First-principles data

We ran optB88-vdW on the (100) surface of Ti3NbN4 (I4/mmm) (8.6 Å film) (remark: doubtful: it includes the strain energy of another functional's geometry) and found that its E_surf is 1.65 J m-2.
When a (11-20)-oriented HgCdSTe surface (R3m) (4.5 Å slab) is calculated with HSE06+D3(BJ)-ATM, the ionization potential (IP) is 6.02 eV.
When Sb substituting for Se (site 3 of 3) in NbWSe3Te (P3m1) (under -1% of biaxial strain in the (0001) plane, 1 in 12) is calculated with rev-vdW-DF2, the ΔE_sub is 1.90 eV.
When a neutral missing W atom in WNbS3Te (P3m1) (+0.8% biaxial epitaxial strain on (0001) (ordered-phase indexing), 24-atom simulation cell, elemental phases as reference) is calculated with rVV10 (remark: doubtful: it includes the strain energy of another functional's geometry), the formation energy E_f is 2.30 eV.
When Ti4Hf2SiGeO16 (I222) is calculated with revTPSS (remark: doubtful), the directionally averaged hole effective mass (harmonic mean) is 2.001 m_e.
We ran AM05 on ZrSc2As2Se2 (Pmmm) (+4.5% biaxial strain in the (010) plane, {001} in the parent tetragonal cell) and found that its density of states within about 0.4 eV of the Fermi energy is 0.414 states/eV per atom.
We ran rSCAN on a Sb substitutional on Te in frohbergite (FeTe2) (1 in every 16 substituted) and found that its density of states within about 0.4 eV of the Fermi energy is 0.217 states/eV per atom.
We ran PET-OMat-S (machine-learned potential) on a (11-20)-oriented Al2PAs surface (R3m) (11.8 Å slab) and found that its E_surf is 0.77 J m-2.
When a sheet of Sn2S3Se (Cm) (3 layers) is calculated with r2SCAN+rVV10 (remark: doubtful), the CBM effective mass is 0.38 m_e.
When Cd substituting for Ga in GaAl3In2N6 (P3m1) (1 in 4) is calculated with DFT-PBE, the calculated largest gap near E_F is 0.936 eV and the calculated E_LUMO − E_HOMO is 0.000 eV.
When a thin (10-11)-oriented layer of CdMg3 (about 7 Å thick, with mercury in place of the outermost cadmium) is calculated with revPBE, the calculated band-gap energy is 0.00 eV.
We ran DFT-PBEsol on a thin (001)-oriented layer of Co2Rh (thickness ≈ 12 Å, indexed as {110} in the underlying cubic cell, Pt substituted for the outermost Co) and found that its density of states within about 0.2 eV of the Fermi energy is 1.466 states/eV per atom, its spin polarisation in the vicinity of the Fermi level is -13.57 % and its largest atomic spin magnetic moment is 1.750 Bohr magnetons.
When a two-dimensional (2D) nanosheet of GeSb2SeTe3 (R3m) (1L nanosheet) is calculated with rev-vdW-DF2 (remark: doubtful), the electron affinity (EA) is 5.11 eV.
We ran DFT-PBEsol on an As substitutional on Se (site 3 of 3) in a sheet of Ga2In2Se3Te (with 16.7% arsenic) (remark: doubtful) and found that its workfunction is 5.31 eV.
When Si6C5Ge (P31m) is calculated with rVV10, the calculated largest gap near E_F is 1.685 eV and the calculated E_LUMO − E_HOMO is 1.685 eV.
When a Sb substitutional on N in Ga4PN3 (P-43m) (1 in every 12 substituted) is calculated with DFT-PBEsol (remark: doubtful: it includes the strain energy of another functional's geometry), the ΔE_sub is 2.08 eV.